[DFT (LDA)] La3Co2Ni4 in C2/m: density of states within about 0.4 eV of the Fermi level = 0.966 states/eV per atom
[hybrid DFT (HSE06)] TiNb2N3 in P-6m2: density of states within about 0.4 eV of the Fermi level = 0.306 states/eV per atom